Simulation summary

We ran DFT (r2SCAN) on melilite-type La2Be2GeO7 and found that its elastic modulus c11 is 263 GPa, its elastic modulus c12 is 113 GPa, its elastic modulus c13 is 96.1 GPa, its elastic modulus c33 is 235 GPa, its elastic modulus c44 is 70.9 GPa and its elastic modulus c66 is 84.7 GPa.